First-principles data

* hydroxylated monoclinic HfO2(-111), with 2.3 terminal OH and 2.3 bridging OH per nm², recoil ejection of O from the surface, kick along the outward normal to the O atom, which has 3 O-Hf bonds to the surface and lies 1.75 Å below the highest atom, 1.31 nm² cell at 0 K: r2SCAN (remark: not checked against measurements) frozen-atom removal energy (to take neutral O far away with every atom frozen) 9.67 eV
* H-terminated Si(110) (one H per surface Si) after addition of 3.2 HF per nm², recoil ejection of SiH2F from the surface, SiH₂F with 1 Si-Si bond to the surface given a translational kick straight out along the normal, its Si starting 0.95 Å under the highest atom, in a 1.25 nm² cell at 0 K: HSE06 on r2SCAN geometries (remark: the same calculation in r2SCAN missed its lab check on differences between elements' cohesive energies) frozen-atom removal energy (to take neutral SiH2F far away with every atom frozen) 3.02 eV
* amorphous SiO2 with 2.1 OSiMe3 and 2.1 OH per nm², recoil ejection of Si(OH)2 from the surface, kick along the outward normal to the group Si(OH)2 as a whole, which has 2 Si-O bonds to the surface and whose Si lies 4.83 Å below the highest atom, 1.45 nm² cell at 0 K: r2SCAN+rVV10 on r2SCAN geometries (remark: not checked against measurements; a learned potential made the glass) frozen-atom removal energy (to take neutral Si(OH)2 far away with every atom frozen) 11.20 eV
* pristine Cu(111) after an uptake of 6.1 Cl atoms nm⁻², recoil ejection of CuCl from the surface, kick along the outward normal to the group CuCl as a whole with ligands that it shared with its neighbours, which has 9 Cu-Cu and 2 Cl-Cu bonds to the surface and whose Cu lies 1.86 Å below the highest atom, 0.66 nm² cell at 0 K: r2SCAN (remark: this method missed its lab check on differences between elements' cohesive energies) frozen-atom removal energy (to take neutral CuCl far away with every atom frozen) 4.74 eV
* initially bare W(110), then modified (added H: 1.2 per nm²), recoil ejection of W from the surface, kick along the outward normal to the W atom, which has 10 W-W and 1 W-H bonds to the surface and lies 1.10 Å below the highest atom, 0.85 nm² cell at 0 K: PBEsol on r2SCAN geometries (remark: the same calculation in r2SCAN missed its lab check on differences between elements' cohesive energies; the free atom's calculated spin isn't the real one's) frozen-atom removal energy (to take neutral W far away with every atom frozen) 11.32 eV
* Si₀.₅Ge₀.₅(100)-(2×1) with one H per dimer atom plus 6.5 additional O per nm², recoil ejection of SiO from the surface, kick along the outward normal to the group SiO as a whole with ligands that it shared with its neighbours, which has 2 Si-Si, 1 Si-Ge and 1 O-Si bonds to the surface and whose Si lies 3.56 Å below the highest atom, 1.22 nm² cell at 0 K: r2SCAN (remark: not checked against measurements) frozen-atom removal energy (to take neutral SiO far away with every atom frozen) 7.77 eV
* 2D MoS₂ (one layer) with added Cl at 8.6 nm⁻², recoil ejection of MoCl5 from the surface, MoCl₅ recoiling as a unit along the outward normal, bound to the surface by 1 Mo–S bond, its Mo initially 1.66 Å below the uppermost atom, 1.40 nm² supercell at 0 K: RPBE on r2SCAN geometries (remark: not checked against measurements) frozen-atom removal energy (to take neutral MoCl5 far away with every atom frozen) 0.70 eV
* clean α-Al₂O₃(0001) surface, recoil ejection of O from the surface, kicked atom O (3 O-Al bonds to the surface, height 0.14 Å below the highest atom), launched at 50° to the outward surface normal, azimuth random among open directions, cell area 1.37 nm², 0 K: PBEsol on r2SCAN geometries (remark: not checked against measurements) frozen-atom removal energy (to take neutral O far away with every atom frozen) 9.47 eV